DFT results

GGA-PBEsol gives trigonal ordered NaNbSe1.5S0.5(11-20) surface (space group P3m1) (t_film = 8.7 Å) a surface energy per unit area of 1.1 J m⁻².
rVV10 gives a 2D slab of orthorhombic MoSSe (space group Pnnm) (3-layer) a theoretical minimum direct band gap of 1.360 eV.
DFT-LDA predicts that monoclinic ordered CdS0.25Se0.75(010) surface (space group C2/m) (t_film = 3.9 Å) has an electron affinity (EA) of 4.5 eV.
DFT-LDA predicts that monoclinic Ba3Ga4Si2 (space group C2/m) has an average DOS within approximately ±0.4 eV of the Fermi level of 0.508 states/eV per atom.
r2SCAN meta-GGA gives neutral argon in an interstitial position in trigonal RbNaPtF6 (space group P312) (27-atom supercell, elemental reference states) a defect formation energy of 0.5 eV.
r2SCAN meta-GGA predicts that Na9Li6Mg (space group R3m) (middle pair) has an average DOS within approximately ±0.4 eV of the Fermi level of 0.477 states/eV per atom.
PBEsol+DMFT gives a strontium-on-yttrium substitution in cubic Laves phase YCo2 (space group Fd-3m) (Sr doping level: 25%) a max. long-lived d moment (PM state) of 0.443 Bohr magnetons and a maximum instantaneous local moment of a d shell of 1.495 Bohr magnetons.
PET-OMat-S (machine-learned potential) predicts that P substituting for N (next to 1 C) in MnC4N6 (space group P42/mnm) (1 in 24) (remark: not the ground state) has a substitution energy E_sub of 1.8 eV.
r2SCAN+SOC gives neutral zirconium on the hafnium site in hexagonal HfZr2N3 (space group P-6m2) (48-atom simulation cell) an average DOS within approximately ±0.4 eV of the Fermi level of 0.236 states/eV per atom.
GGA-PBEsol gives neutral scandium on the nickel site in tetragonal ScCo2NiC (space group P4/mmm) (30-atom simulation cell) an average DOS within approximately ±0.4 eV of the Fermi level of 0.576 states/eV per atom.
r2SCAN meta-GGA predicts that cubic BaB6 (space group Pm-3m) (remark: doubtful: the gap is so narrow that the bands may be crossed or inverted) has a theoretical minimum direct band gap of 0.018 eV.
r2SCAN meta-GGA gives Cu substituting for Co in CoPtNi2 (space group I4/mmm) (1 in 8) a lattice parameter a of 3.633 Å, a c lattice constant of 7.259 Å, a mean dopant–neighbour distance over the 12 closest atoms of 2.585 Å and a relative change in volume per atom of 0.207 %.
HSE06 hybrid DFT predicts that rhombohedral GeHfO3(11-20) surface (space group R3m) (t_film = 5.8 Å) has an average nearest-neighbor distance ⟨dNN⟩ of 1.864 Å, a slab thickness between the outermost nuclei of 6.662 Å and a minimum distance between any two atoms of 1.794 Å.
OFR2 gives cubic In15FeP16 (space group I-43m) a maximum spin magnetic moment on a single atom of 3.456 Bohr magnetons.
DFT-LDA predicts that monoclinic Au(110) surface (space group C2/m) (t_film = 9.9 Å) has a surface energy per unit area of 1.4 J m⁻². Experiment gives Au (Fm-3m) a mean surface energy of 1.35 J/m² (solid-vapor interface).
r2SCAN meta-GGA gives Ir3WO8 (space group Immm) a ΔEf of -1.3 eV per atom.